Computed values

[transition-state theory on optB88-vdW//r2SCAN+rVV10] amorphous SiO2 with 4.1 OH per nm², reaction O-H* + HfCpCl3 → O-HfCl3* + CpH (HfCpCl3 = trichloro(cyclopentadienyl)hafnium) at a full inhibitor layer of bis(dimethylamino)dimethylsilane (bound by SiMe2(NMe2)2 + H* → SiC4H12N* + C2H7N; 2.1 per nm²), less one molecule per cell,, 1.45 nm² cell, gas at 10 Pa (remark: not checked against measurements; one patch of a glass that a learned potential made; the reference layer relaxed to a lower form; the slab has a lower form; with estimated vibrations): log10 of the net rate per site in s⁻¹, ignoring competing reactions (150 °C) = -9.1, log10 of the net rate per site in s⁻¹, ignoring competing reactions (250 °C) = -7.9, log10 of the net rate per site in s⁻¹, ignoring competing reactions (350 °C) = -7.0